Simulation summary

formula & system & theory & remark & result \\
\hline
methylated amorphous SiO2 (a model of SiOCH), with 2.8 Si-CH3 and 1.4 OH per nm², carrying the product of C-H* + RuO4 → C-(RuO4·H)* & reaction RuO2(OH)(μ-O)* + H2 → (RuO2(OH)(μ-O)·H2)* (with its H-H bond parted), 10 Pa gas pressure, 1.45 nm² cell & transition-state theory on rev-vdW-DF2//r²SCAN+rVV10 & not checked against measurements; a higher saddle may lie on the way; a spin crossing wasn't calculated; one patch of a glass that a learned potential made; the path was followed in a higher electronic state; the slab may have a lower form; with estimated vibrations & log10 of the net rate per site in s⁻¹ at 150 °C, for this reaction in the absence of competing ones -12.9; log10 of the net rate per site in s⁻¹ at 250 °C, for this reaction in the absence of competing ones -9.9; log10 of the net rate per site in s⁻¹ at 350 °C, for this reaction in the absence of competing ones -7.9; log10 of the net rate per site in s⁻¹ at 450 °C, for this reaction in the absence of competing ones -6.5 \\
clean Ru(0001) & reaction MoCl5 → MoCl4* + Cl* at a full inhibitor layer of acetic acid (bound by AcOH → C2H3O2* + ½ H2; 7.6 per nm²), less one molecule per cell,, 10 Pa gas pressure, 1.57 nm² cell & transition-state theory on optB88-vdW//r²SCAN+rVV10 & not checked against measurements; from a constrained structure, not a true saddle; the adsorbed precursor is ionized, so this holds only at about one per cell; the inhibitors move aside, over an unknown barrier; the product can fall back, so it assumes a further step that takes 1 s; the top may be a constrained point on the way into the layer; with estimated vibrations & log10 of the net rate per site in s⁻¹ at 250 °C, for this reaction in the absence of competing ones 1.1; log10 of the net rate per site in s⁻¹ at 400 °C, for this reaction in the absence of competing ones -0.3; log10 of the net rate per site in s⁻¹ at 550 °C, for this reaction in the absence of competing ones -2.8 \\
a-Si$_3$N$_4$ with 4.3 NH$_2$/nm² and 4.3 NH/nm² & reaction N-H* + Hf(NMe2)4 → N-Hf(NMe2)3* + HNMe2 (Hf(NMe2)4 = tetrakis(dimethylamido)hafnium) at a full inhibitor layer of butyltrihydroxysilane (bound by Si(nBu)(OH)3 + NH2* → SiC4H11O3* + NH3; 3.4 per nm²), 10 Pa gas pressure, 1.16 nm² cell & transition-state theory on optB88-vdW//r²SCAN+rVV10 & not checked against measurements; from a constrained structure, not a true saddle; its edge-sharing tetrahedra may be unusually reactive; one patch of a glass that a learned potential made; the final products' energy is unknown; the slab has a lower form; with estimated vibrations & log10 of the net rate per site in s⁻¹ at 150 °C, for this reaction in the absence of competing ones -79.2; log10 of the net rate per site in s⁻¹ at 250 °C, for this reaction in the absence of competing ones -65.3; log10 of the net rate per site in s⁻¹ at 350 °C, for this reaction in the absence of competing ones -55.9 \\
clean W(110) & reaction SiH3(NSi2H6) → SiH2(NSi2H6)* + H* at a full inhibitor layer of (dimethylamino)trimethylsilane (bound by SiMe3(NMe2) → SiC5H14N* + ½ H2; 2.0 per nm²), less one molecule per cell,, 10 Pa gas pressure, 1.48 nm² cell & transition-state theory on optB88-vdW//r²SCAN+rVV10 & not checked against measurements; assumes that the H is carried off; with estimated vibrations & log10 of the net rate per site in s⁻¹ at 150 °C, for this reaction in the absence of competing ones 4.4; log10 of the net rate per site in s⁻¹ at 250 °C, for this reaction in the absence of competing ones 4.3; log10 of the net rate per site in s⁻¹ at 350 °C, for this reaction in the absence of competing ones 4.3 \\